First-principles data

Formula & System & Functional & Remark & Result \\
\hline
methylated a-SiO₂ representing SiOCH, with surface densities of 2.8 nm⁻² for Si-CH₃ and 1.4 nm⁻² for OH & reaction Ru(tmm)(CO)3 → Ru(tmm)(CO)2* + CO (Ru(tmm)(CO)3 = tricarbonyl(trimethylenemethane)ruthenium) at a full inhibitor layer of pivalic acid (bound by tBuCOOH + OH* → C5H9O2* + H2O; 0.7 per nm²), 10 Pa gas pressure, 1.45 nm² cell & transition-state theory on HSE06-D3(BJ)//r2SCAN+rVV10 & not checked against measurements; a spectator ligand has slipped on or left its metal; from a constrained structure, not a true saddle; one patch of a glass that a learned potential made; the constraint may raise the top; the slab may have a lower form; the true top may be higher; with estimated vibrations & lg(k/s⁻¹) for the reaction starting from the adsorbed state, 250 °C -9.8 \\
amorphous Al2O3 with 7.2 OH per nm² & reaction O-H* + MoCl5 → O-MoCl4* + HCl at a full inhibitor layer of methanesulfonic acid (bound by MeSO3H + OH* → CH3SO3* + H2O; 3.6 per nm²), 1.11 nm² cell, gas at 10 Pa & transition-state theory on HSE06-D3(BJ)//r2SCAN+rVV10 & not checked against measurements; a surface atom is drawn up, over an unknown barrier; an unconfirmed saddle; one patch of a glass that a learned potential made; other bonds change too; the slab has a lower form; with estimated vibrations & lg(k/s⁻¹) for the reaction starting from the adsorbed state, 400 °C -2.2 \\
bare Ru(0001) slab & reaction [C5H14NSi]* + HfCp2Cl2 → Cl* + [C5H14NSi]Hf(C5H5)2Cl* (HfCp2Cl2 = dichlorobis(cyclopentadienyl)hafnium) at a full inhibitor layer of (dimethylamino)trimethylsilane (bound by SiMe3(NMe2) → SiC5H14N* + ½ H2; 1.9 per nm²), 10 Pa gas pressure, 1.57 nm² cell & transition-state theory on rev-vdW-DF2//r2SCAN+rVV10 & not checked against measurements; an unconfirmed saddle; with estimated vibrations & lg(k/s⁻¹) for the reaction starting from the adsorbed state, 250 °C -2.8 \\
a-Si₃N₄ surface bearing 4.3 NH₂ groups and 4.3 NH groups per nm² & reaction [C2H3O2]* + Ru(dmpd)2 → dmpd* + [C2H3O2]Ru(dmpd) (Ru(dmpd)2 = bis(2,4-dimethylpentadienyl)ruthenium) at a full inhibitor layer of acetic acid (bound by AcOH + NH2* → C2H3O2* + NH3; 4.3 per nm²), less one molecule per cell,, 10 Pa gas pressure, 1.16 nm² cell & transition-state theory on ωB97M-V//r2SCAN+rVV10 & not checked against measurements; from a constrained structure, not a true saddle; its edge-sharing tetrahedra may be unusually reactive; one patch of a glass that a learned potential made; the slab has a lower form; with estimated vibrations & lg(k/s⁻¹) for the reaction starting from the adsorbed state, 250 °C -31.7 \\
bare W(110) slab & reaction SiMe3(OMe) → SiMe3* + OMe* (SiMe3(OMe) = methoxytrimethylsilane), 10 Pa gas pressure, 1.13 nm² cell & transition-state theory on rev-vdW-DF2//r2SCAN+rVV10 & this method missed its lab check on sticking probabilities; with estimated vibrations & lg(k/s⁻¹) for the reaction starting from the adsorbed state, 250 °C 7.0 \\
bare Mo(110) & reaction Mo(NtBu)2(NMe2)2 → Mo(NtBu)(NMe2)2* + NtBu* (Mo(NtBu)2(NMe2)2 = bis(tert-butylimido)bis(dimethylamido)molybdenum) at a full inhibitor layer of acetylacetone (enol) (bound by Hacac → C5H7O2* + ½ H2; 3.3 per nm²), less one molecule per cell,, 1.54 nm² cell, gas at 10 Pa & transition-state theory on optB88-vdW//r2SCAN+rVV10 & not checked against measurements; from a constrained structure, not a true saddle; its electronic state is in doubt; with estimated vibrations & lg(k/s⁻¹) for the reaction starting from the adsorbed state, 250 °C -36.2 \\
Si(100)-(2×1), with one H on each dimer atom & reaction SiH2I2 → SiH2I* + I* (opening one of the surface's Si-Si bonds), 1.18 nm² cell, gas at 10 Pa & transition-state theory on ωB97M-V//r2SCAN+rVV10 & r2SCAN+rVV10 missed its lab check on sticking probabilities; with estimated vibrations & lg(k/s⁻¹) for the reaction starting from the adsorbed state, 250 °C -6.7 \\
amorphous HfO₂ surface bearing 6.7 OH groups per nm² & reaction O-[C3H9Si]* + MoCl5 → O-MoCl4* + [C3H9Si]Cl at a full inhibitor layer of (dimethylamino)trimethylsilane (bound by SiMe3(NMe2) + H* → SiC3H9* + C2H7N; 2.5 per nm²), 10 Pa gas pressure, 1.19 nm² cell & transition-state theory on optB88-vdW//r2SCAN+rVV10 & not checked against measurements; an unconfirmed saddle; one patch of a glass that a learned potential made; other bonds change too; with estimated vibrations & lg(k/s⁻¹) for the reaction starting from the adsorbed state, 400 °C -0.6 \\
bare Cu(111) slab & reaction [C5H4N]* + MoO2Cl2 → Cl* + [C5H4N]MoO2Cl* at a full inhibitor layer of pyridine (bound by pyridine → C5H4N* + ½ H2; 4.7 per nm²), 10 Pa gas pressure, 1.48 nm² cell & transition-state theory on rev-vdW-DF2//r2SCAN+rVV10 & not checked against measurements; from a constrained structure, not a true saddle; the adsorbed precursor is ionized, so this holds only at about one per cell; with estimated vibrations & lg(k/s⁻¹) for the reaction starting from the adsorbed state, 400 °C -1.1 \\
TiN (100), bare & reaction Mo(PhEt)2 → Mo(PhEt)* + PhEt* (Mo(PhEt)2 = bis(ethylbenzene)molybdenum) at a full inhibitor layer of pyridine (bound by pyridine → C5H4N* + ½ H2; 4.5 per nm²), 10 Pa gas pressure, 1.78 nm² cell & transition-state theory on optB88-vdW//r2SCAN+rVV10 & not checked against measurements; from a constrained structure, not a true saddle; its electronic state is in doubt; with estimated vibrations & lg(k/s⁻¹) for the reaction starting from the adsorbed state, 250 °C -69.2 \\
hydroxylated monoclinic ZrO2(-111), with 4.5 bridging OH per nm², carrying the product of O-H* + MoO2Cl2 → O-MoO2Cl* + HCl & reaction MoO2Cl* + H2 → MoHOCl(OH)*, 10 Pa gas pressure, 1.33 nm² cell & transition-state theory on ωB97M-V//r2SCAN+rVV10 & not checked against measurements; the precursor's own reaction is doubtful; with estimated vibrations & lg(k/s⁻¹) for the reaction starting from the adsorbed state, 250 °C -6.2 \\